DFT results

* YAlSi2(10-11) slab (space group No. 164), 16.9 Å slab: HSE06 density of electronic states g(E) within roughly 0.2 eV on either side of the Fermi level 0.241 states/eV per atom
* Mn2Co2SiGe(11-20) slab (space group No. 187), 4.0 Å slab: PBEsol density of electronic states g(E) within roughly 0.2 eV on either side of the Fermi level 0.969 states/eV per atom, DOS spin polarization near E_F 0.04 %, highest spin moment of any atom 2.596 Bohr magnetons
* TaNbNi(100) slab (space group No. 70), 7.5 Å slab: HSE06 density of electronic states g(E) within roughly 0.2 eV on either side of the Fermi level 0.756 states/eV per atom
* TiV3(001) slab (space group No. 63), 8.4 Å slab: r2SCAN density of electronic states g(E) within roughly 0.2 eV on either side of the Fermi level 1.403 states/eV per atom
* HfTiN2(100) slab (space group No. 12), 4.6 Å slab: r2SCAN density of electronic states g(E) within roughly 0.2 eV on either side of the Fermi level 0.647 states/eV per atom
* PrMnGe (space group No. 129): TM density of electronic states g(E) within roughly 0.2 eV on either side of the Fermi level 1.334 states/eV per atom, DOS spin polarization near E_F 47.45 %, highest spin moment of any atom 2.070 Bohr magnetons
* Co3Ni2Ag (space group P-6m2), (11-20) surface, 3.8 Å film: HSE06 (remark: doubtful: the cells may be in different spin or electronic states, so their differences needn't come from the stated change) density of electronic states g(E) within roughly 0.2 eV on either side of the Fermi level 0.273 states/eV per atom, DOS spin polarization near E_F -0.08 %, highest spin moment of any atom 2.149 Bohr magnetons
* Sc2IrPt (space group P4/mmm), (110) surface, 4.5 Å film: r2SCAN (remark: doubtful) density of electronic states g(E) within roughly 0.2 eV on either side of the Fermi level 0.634 states/eV per atom